DFT results

Q: What does r²SCAN give for Pt2RhSc4Zn (space group R-3m)?
A: The Re(ε) at 633 nm is -4.4 and the Im(ε) at 633 nm is 7.8.